At the DFT-HSE06 level, Al2AsGa2N2P (Amm2) (1/1 superlattice) shows a theoretical band gap of 0.00 eV.

According to DFT-HSE06, iron disilicide (P4/mmm) has a theoretical band gap of 0.00 eV. In experiments on FeSi2 (Cmce), the band gap is 0.88 eV (thermal gap extrapolated to 0 K, intrinsic range, resistivity vs temperature).

According to AM05, Au2Ga (I4/mmm) has a density of states within about 0.4 eV of the Fermi level of 0.293 states/eV per atom.

At the PBEsol+DMFT level, nickel(II) oxide (P42/mmc) shows a largest lasting moment of a d shell in the paramagnet of 1.804 μB and a largest instantaneous moment of a d shell of 1.860 μB.

According to DFT-PBEsol, ordered InBr0.5Cl0.5 (Pmmn) (2/2 superlattice) has a volume of 32.6 Å³/atom.

According to DFT-r2SCAN, ordered HfFeIrAl0.5Ga0.5 (P-4m2) (2/2 superlattice) has a formation energy of -0.67 eV/atom.

At the DFT-HSE06 level, ordered K0.5Na0.5NbO3 (P4/mmm) (1/1 superlattice) shows a volume of 12.4 Å³/atom.

At the OFR2 level, FeNi2Ta (P4/mmm) shows a net magnetic moment of 0.22 μB/atom.

At the DFT-r2SCAN level, ordered Ga0.5Al0.25In0.25P0.25As0.75 (Pmm2) (2/2 superlattice) shows a volume of 23.4 Å³/atom.

At the DFT-PBEsol level, CaCdP (C2/m) shows an onset of strong absorption (10 per μm) of 1.729 eV, a reflectance at 589 nm of 44.91 %, a refractive index at 589 nm of 4.616, an extinction coefficient at 589 nm of 1.405, a refractive index at 193 nm of 1.211 and an extinction coefficient at 193 nm of 1.693.

At the DFT-r2SCAN level, ordered Ba0.5Sr0.5Mg3Ag2 (Pmma) (2/2 superlattice) shows a volume of 24.7 Å³/atom.

At the DFT (LDA) level, Co4Fe2SiZn (P4/mmm) (1/1 superlattice) shows a bulk modulus of 246 GPa.

At the DFT-PBEsol level, Co2FeMn4Pd4Pt (P1) (4/4 superlattice) (remark: doubtful) shows a net magnetic moment of 1.06 μB/atom.

According to DFT-PBEsol, ordered CsCuS0.5Se0.5 (Amm2) has a mean electron effective mass of 0.35 m_e.

At the DFT-r2SCAN level, Nb2SeTe2 (C2/m) shows a mean distance from Se to its 4 nearest neighbours of 2.681 Å.

According to MACE-MPA-0 (machine-learned potential), BaAu2Al2 (P4/nmm) has a volume of 23.3 Å³/atom.